1. SrNiRu₂O₈ in C2/m: r²SCAN+U bandgap pressure coefficient α_P -63.4 meV/GPa, calculated ∂E_g/∂(ln V) 2.16 eV, calculated direct band gap deformation potential ∂E_g,dir/∂ln V 2.17 eV, logarithmic volume derivative of the magnetic moment 0.17, bulk modulus 34.0 GPa
2. minyulite (KAl₂(PO₄)₂(OH)·4H₂O): r²SCAN+rVV10 bandgap pressure coefficient α_P 78.7 meV/GPa, calculated ∂E_g/∂(ln V) -4.67 eV, calculated direct band gap deformation potential ∂E_g,dir/∂ln V -4.67 eV, bulk modulus 59.4 GPa